Calculated properties

Within scalar-relativistic CCSD(T), the sulfur–palladium neutral-atom pair in isolation (lowest electronic state found, relative to the separate atoms) (remark: not checked against measurements) is found to have an interaction potential at an internuclear distance of 2 Å of -2.571 eV.

Within scalar-relativistic CCSD(T), the barium–iridium neutral-atom pair in isolation (lowest electronic state found, relative to the separate atoms) (remark: not checked against measurements; lacks spin-orbit coupling, which matters here) is found to have an interaction potential at an internuclear distance of 2 Å of -1.749 eV and an interaction potential at an internuclear distance of 2.2 Å of -2.949 eV.